DFT results

SiHCl₃ adsorbed on Ni/Si-terminated NiSi(111) precovered with 1.3 iPr-amd per nm², 1.54 nm² cell, iPr-amd: N,N'-diisopropylacetamidinate by rev-vdW-DF2 => maximum Cl–Si bond distance in the adsorbate 2.06 angstrom, silicon–hydrogen bond length in the adsorbate 1.48 angstrom